With r2SCAN+rVV10, we obtain for the reaction Hf-N + H2 → Hf-H + H-N of one molecule with one Hf-N bond in amorphous Hf2Si2O5N2 (at one 2.41 Å bond picked as typical, with the attacked Hf bonded to 5 O and 3 N, and the leaving N to 2 Si and 2 Hf at angles of 90°, 97° and 129° to the bond, before the molecule comes) (remark: a learned potential made the glass) a Bader charge of the attacked Hf of 2.56 e and a Bader charge of the leaving N of -2.16 e.